Computed values

Formula  Symmetry  Case  expt.  Functional  Remark  Result
MnPdSb6  C2/m  -  -  r2SCAN+rVV10  -  bulk modulus 54 GPa
ZnAlGeN3  Pna2_1  -  -  DFT (r2SCAN)  -  density 5.18 g/cm³; energy above competing phases 6 meV/atom; cohesive energy 4.65 eV/atom
MgNb2N4  Ima2  -  -  r2SCAN+rVV10  -  formation energy -1.2 eV per atom
Ca3Zr4As3  P21/m  -  -  DFT (r2SCAN)  -  largest atomic moment 0.42 μB; magnetisation 0.00 T; size of the spin polarisation at Fermi level 0.00 %; lead of parallel spins over the best other order -15 meV per magnetic atom
BaAg2Te2O8(010) surface  C2  -  -  DFT (r2SCAN)  perhaps lowered by a distortion  surface energy 0.5 J/m²
Ca2YP  Pnma  no spin  -  DFT (r2SCAN)  -  volume 29 Å³ per atom
Zn3Be3Se4S2  I-42d  -  -  hybrid DFT (HSE06)  -  calculated least direct gap 3.71 eV
Li2BaSn  Pmmn  start: HSE06  -  G0W0@HSE06 with spin-orbit coupling  -  margin of the class by G0W0 0.74 eV; inversion energy by G0W0 (negative if inverted) 0.74 eV; lasting inversion energy by G0W0 0.74 eV
MoCu3  P-1  -  -  DFT (r2SCAN)  -  net magnetic moment 0.0 μB per atom
CoPd5SiB  Pmc2_1  -  -  DFT (r2SCAN)  -  bulk modulus 181 GPa
Be5BO5N  P3m1  -  -  DFT (r2SCAN)  -  volume 7 Å³ per atom
SrMo2O5  R-3m  -  -  DFT (r2SCAN)  -  formation energy -2.5 eV per atom
Cu3Te4Cl4  Cmce  -  -  hybrid DFT (HSE06)  -  calculated band gap 1.1 eV
Ag2TiSnO6  Pmmn  -  -  r2SCAN+rVV10  -  calculated least direct gap 0.37 eV
Sc2Zn3Ge3  P6_3mc  non-spin-polarized  -  DFT (r2SCAN)  -  volume 18 Å³ per atom
YZr2Te3  Amm2  -  -  r2SCAN+rVV10  -  calculated band gap 0.0 eV
ZnFeVO5  C2/c  -  -  r2SCAN+U  -  volume 12 Å³ per atom
La2CoSb3  Pnma  -  -  r2SCAN+rVV10  -  net magnetic moment 0.0 μB per atom
Co2NbSn  I4/mmm  -  Co2NbSn (L2_1, Fm-3m): saturation moment per atom = 0.13 μB  DFT (PBEsol)  the magnetic order is undecided  largest atomic moment 0.74 μB; magnetisation 0.00 T; size of the spin polarisation at Fermi level 0.00 %; lead of parallel spins over the best other order -3 meV per magnetic atom
Mg8VO9  P-31m  -  -  DFT (r2SCAN)  -  formation energy -2.9 eV per atom
ScCrF5  C2/m  -  -  r2SCAN+U  -  largest atomic moment 3.05 μB; magnetisation 0.00 T; lead of parallel spins over the best other order -17 meV per magnetic atom
YRhOsS5  Pca2_1  -  -  r2SCAN+rVV10  -  density 6.38 g/cm³; energy above competing phases 176 meV/atom; cohesive energy 5.25 eV/atom
FeIr3(110) surface  Pm-3m  -  -  DFT (r2SCAN)  -  work function 4.8 eV
MgMnZr2O5N  P31m  -  -  r2SCAN+U  the magnetic order is undecided  largest atomic moment 3.22 μB; magnetisation 0.13 T; lead of parallel spins over the best other order -45.9 meV per magnetic atom